Calculated properties

When substitutional Mo on the Mn site (MoMn) in TiMnCoSn (F-43m) (1-in-8 replacement) is calculated with DFT (r2SCAN) (remark: doubtful: the cells may be in different spin or electronic states, so their differences needn't come from the stated change), the average bond length at the dopant site (8 nearest neighbors) is 2.666 Å.
When substitutional Re on the Sr site (ReSr) in scheelite-type strontium molybdate(VI) (I41/a) (1-in-4 replacement) is calculated with hybrid DFT (HSE06), the average bond length at the dopant site (8 nearest neighbors) is 2.410 Å and the ΔV/V (per-atom volumes) is -8.817 %.
When substitutional Cu on the Si site (CuSi) in Pt2Si (diplatinum silicide) (I4/mmm) (1-in-8 replacement) is calculated with DFT (r2SCAN), the average bond length at the dopant site (8 nearest neighbors) is 2.508 Å.
We ran DFT (r2SCAN) on Al substituting for Zn (next to 6 Ag and 2 Au) in AuAg5Zn6 (Cmmm) (1 in 18) and found that its average bond length at the dopant site (8 nearest neighbors) is 2.734 Å and its ΔV/V (per-atom volumes) is 0.176 %.
We ran DFT (r2SCAN) on substitutional Ti on the Cr site (TiCr) in Zr2CrZn (P4/mmm) (1-in-8 replacement) (remark: doubtful: the cells may be in different spin or electronic states, so their differences needn't come from the stated change) and found that its average bond length at the dopant site (8 nearest neighbors) is 2.951 Å.
When As substituting for Co in MnCo2Ge (Fm-3m) (25% As) is calculated with DFT (r2SCAN), the average bond length at the dopant site (8 nearest neighbors) is 2.660 Å and the ΔV/V (per-atom volumes) is 16.34 %.
We ran DFT (r2SCAN) on substitutional Sn on the As site (SnAs) (site 2 of 2) in Ca8As5S (I-4) (1-in-10 replacement) (remark: doubtful: the cells may differ in a second way, such as a distortion that only some of them made, so their differences needn't come from the stated change) and found that its average bond length at the dopant site (8 nearest neighbors) is 3.191 Å.
We ran DFT (r2SCAN) on Ni substituting for Ru (site 1 of 3) in Sc6Ru5Fe (C2/m) (1 in 10) and found that its average bond length at the dopant site (8 nearest neighbors) is 2.772 Å and its ΔV/V (per-atom volumes) is -0.297 %.
We ran DFT (r2SCAN) on substitutional In on the Si site (InSi) in orthorhombic palladium monosilicide (1-in-16 replacement) and found that its average bond length at the dopant site (8 nearest neighbors) is 2.719 Å and its ΔV/V (per-atom volumes) is 1.771 %.
When substitutional Cu on the Fe site (CuFe) in CsCl-type iron monoaluminide (1-in-16 replacement) is calculated with DFT (r2SCAN) (remark: doubtful: the cells may differ in a second way, such as a distortion that only some of them made, so their differences needn't come from the stated change), the average bond length at the dopant site (8 nearest neighbors) is 2.564 Å.
When substitutional Pb on the Zr site (PbZr) in ZrS3 (zirconium trisulphide) (P21/m) (1-in-8 replacement) is calculated with r²SCAN+D3(BJ), the average bond length at the dopant site (8 nearest neighbors) is 2.979 Å and the ΔV/V (per-atom volumes) is 4.949 %.
We ran DFT-PBEsol on Pb substituting for Co in CsCl-type CoSi (Pm-3m) (1 in 16) and found that its average bond length at the dopant site (8 nearest neighbors) is 2.753 Å and its ΔV/V (per-atom volumes) is 10.90 %.
We ran hybrid DFT (HSE06) on substitutional Re on the Mg site (ReMg) in CaIrO3-type magnesium metasilicate (dopant: Re, 25%) (remark: doubtful: the result may have an error that comes from the set-up or the analysis) and found that its average bond length at the dopant site (8 nearest neighbors) is 2.302 Å.
When Si substituting for Bi in tetragonal zircon BiVO4 (I41/amd) (1 in 6) is calculated with DFT (r2SCAN) (remark: doubtful: the result may have an error that comes from the set-up or the analysis), the average bond length at the dopant site (8 nearest neighbors) is 2.229 Å.
We ran DFT (r2SCAN) on substitutional Re (ReCr) in bcc elemental chromium (1-in-32 replacement) (remark: doubtful: the cells may be in different spin or electronic states, so their differences needn't come from the stated change) and found that its average bond length at the dopant site (8 nearest neighbors) is 2.563 Å.
We ran DFT (r2SCAN) on substitutional Lu on the Pt site (LuPt) in MgAgAs-type TiPtGe (dopant: Lu, 25%) (remark: doubtful: the cell's symmetry or starting geometry may have kept it from a lower structure) and found that its average bond length at the dopant site (8 nearest neighbors) is 3.128 Å and its ΔV/V (per-atom volumes) is 17.04 %.